Computed values

La3Ga2AlO9 (P-3m1) / HSE / computed minimum vertical gap between the valence and conduction bands 5.00 eV / computed Eg (with SOC) 4.75 eV
Sc3Au4In (P4/mmm) / r²SCAN / CIELAB lightness 72 / CIE a* 4 / b* 4 / chroma (C*ab) 5
Sr2Pd3Al4Si (P-4m2) / r²SCAN / Pd–Al nearest-neighbor distance 2.55 Å / Al–Si nearest-neighbor distance 2.58 Å / Sr–Al nearest-neighbor distance 3.31 Å
Ca4PuH10 (R-3m) / HSE / computed energy band gap 0.00 eV
MgMn2Fe2(PO4)4 (P1) / HSE / computed energy band gap 0.91 eV
Sr2Ni15Zn2 (R-3m) / r²SCAN / saturation magnetisation μ_0M_s 0.33 T / spin polarization of the density of states at the Fermi level -66 %
BaMg2PtGe (I4mm) / r²SCAN / 5p orbital population per Ba atom (occupied states) 6.0 / band center ε_5p − EF of occupied Ba states -13.51 eV / 5d orbital population per Pt atom (occupied states) 9.5 / band center ε_5d − EF of occupied Pt states -2.93 eV / 4s orbital population per Ge atom (occupied states) 1.7 / band center ε_4s − EF of occupied Ge states -8.12 eV
TiNbS4 (C2/m) / r2SCAN+rVV10 / CIELAB lightness 68 / CIE a* -2 / b* 19 / chroma (C*ab) 19
Ca2Cu3Si (P6_3/mmc) / r²SCAN (remark: metallic, and in good metals electrons carry most of the heat) / B/G 1.78 / longitudinal speed of sound 5.25 km/s / transverse acoustic velocity 2.97 km/s / Debye sound velocity vD 3.31 km/s / Debye temperature 383 K / minimum lattice thermal conductivity κ_min 0.94 W/mK
AuGaS2 (I-42d) / r2SCAN shifted to the HSE06 gap / computed absorption threshold measured from the band-gap energy 0.07 eV / direct absorption onset at α = 10 μm⁻¹ 2.61 eV / direct optical absorption coefficient α at λ = 589 nm 6.6 per μm / ideal PCE at 0.5 μm absorber thickness (direct transitions only) 28.7 %
Y3HfZr2N6 (C2/m) / r²SCAN / bulk resistivity times mean free path along the axis where the product is largest 13.3 ×10⁻¹⁶ Ω m²
ZrRhCuSi2 (I-4m2) / r²SCAN (remark: metallic, and in good metals electrons carry most of the heat) / carrier thermal conductivity at room temperature according to the Wiedemann–Franz law 26 W/mK / B/G 2.31 / longitudinal speed of sound 6.31 km/s / transverse acoustic velocity 3.30 km/s / Debye sound velocity vD 3.70 km/s / Debye temperature 449 K / minimum lattice thermal conductivity κ_min 1.2 W/mK
Sc4NiZn3 (P4/mmm) / r²SCAN / Sc 3d projected DOS at the Fermi level (states/eV per Sc atom) 0.97 / Ni 3d projected DOS at the Fermi level (states/eV per Ni atom) 0.42 / Zn 3d projected DOS at the Fermi level (states/eV per Zn atom) 0.020
Mg4RhSn2 (Cmmm) / r²SCAN / density of states at the Fermi energy 0.28 per eV per atom
YPu2I6 (C2/m) / r2SCAN+rVV10 / Y–I nearest-neighbor distance 3.04 Å / Pu–I nearest-neighbor distance 3.16 Å
RbInS2 (C2/c) / r2SCAN+rVV10 / centre of gravity of the occupied S 3p states with respect to the top of the valence band -1.29 eV